{"compound": "Ca2Pt3AuAl4", "space_group": "P-4m2", "method": "DFT-r2SCAN", "magnitude of the Au quadrupole coupling constant [MHz]": 205, "highest-frequency Au NQR line [MHz]": 103}
{"compound": "CaIr4B4", "space_group": "P42/nmc, tetragonal", "method": "DFT-r2SCAN", "magnitude of the Ir quadrupole coupling constant [MHz]": 208, "highest-frequency Ir NQR line [MHz]": 113, "η of the EFG at B": 0.37}
{"compound": "Pd4Au4In", "space_group": "I4/mmm, tetragonal", "method": "DFT-r2SCAN", "magnitude of the Au quadrupole coupling constant [MHz]": 78.9, "highest-frequency Au NQR line [MHz]": 39.5}
{"compound": "Ca4CuAu", "space_group": "C2/c, monoclinic", "method": "DFT-r2SCAN", "magnitude of the Au quadrupole coupling constant [MHz]": 184, "highest-frequency Au NQR line [MHz]": 92.2}
{"compound": "MgIrIn2", "space_group": "Cmcm, orthorhombic", "method": "DFT-r2SCAN", "magnitude of the Ir quadrupole coupling constant [MHz]": 149, "highest-frequency Ir NQR line [MHz]": 82.0}
{"compound": "Na2Tl3OsO6", "space_group": "C2/m", "method": "DFT-r2SCAN", "magnitude of the Os quadrupole coupling constant [MHz]": 222, "highest-frequency Os NQR line [MHz]": 126}
{"compound": "Co2Ni9Ir", "space_group": "P4/mmm, tetragonal", "method": "DFT-r2SCAN", "magnitude of the Ir quadrupole coupling constant [MHz]": 65.0, "highest-frequency Ir NQR line [MHz]": 32.5}
{"compound": "Ca2TaIr4Ge3", "space_group": "P-4m2, tetragonal", "method": "DFT-r2SCAN", "magnitude of the Ta quadrupole coupling constant [MHz]": 95.5, "highest-frequency Ta NQR line [MHz]": 20.5}
{"compound": "PdAg6Au2", "space_group": "C2/m, monoclinic", "method": "DFT-r2SCAN", "magnitude of the Au quadrupole coupling constant [MHz]": 40.8, "highest-frequency Au NQR line [MHz]": 20.7}
{"compound": "Na2CuHgCl6", "space_group": "P1, triclinic", "method": "r2SCAN+U+rVV10", "magnitude of the Hg quadrupole coupling constant [MHz]": 372, "highest-frequency Hg NQR line [MHz]": 186}
{"compound": "BaIrBi2", "space_group": "Cmcm, orthorhombic", "method": "r2SCAN+rVV10", "magnitude of the Ir quadrupole coupling constant [MHz]": 57.1, "highest-frequency Ir NQR line [MHz]": 31.7}
{"compound": "NaHgAlCl6", "space_group": "C2", "method": "r2SCAN+rVV10", "magnitude of the Hg quadrupole coupling constant [MHz]": 562, "highest-frequency Hg NQR line [MHz]": 281}